DFT results

Q: What does PET-OMat-S (machine-learned potential) give for SnHgSeTe (P4/mmm, no. 123) (remark: doubtful: it includes the strain energy of another functional's geometry)?
A: The energy relative to the Amm2 structure is -71.73 meV/atom.

Q: What does r2SCAN give for tetragonal barium metatitanate?
A: The energy relative to the Amm2 structure is 1.57 meV/atom.

Task: estimate the r2SCAN+rVV10 result for ordered SnS$_{0.5}$Te$_{0.5}$ (R-3m, no. 166).
Answer: energy relative to the Amm2 structure -30.80 meV/atom

Task: estimate the HSE12s result for WIr2Co (Ama2) (remark: doubtful).
Answer: energy relative to the Amm2 structure 17.28 meV/atom